{"formula": "CsRbCdSnTe4", "sg": "P-42c, tetragonal", "xc": "r2SCAN+rVV10", "theoretical energy band gap [eV]": 1.1}
{"formula": "CsCu2NbTe4", "sg": "C2", "xc": "HSE06 hybrid DFT", "theoretical energy band gap [eV]": 1.6}
{"formula": "Cd2AsI", "sg": "P-4m2, tetragonal", "xc": "HSE06 hybrid DFT", "theoretical energy band gap [eV]": 1.4}
{"formula": "NbFeRuAl", "sg": "P4/nmm, tetragonal", "xc": "r2SCAN meta-GGA", "theoretical energy band gap [eV]": 0.1}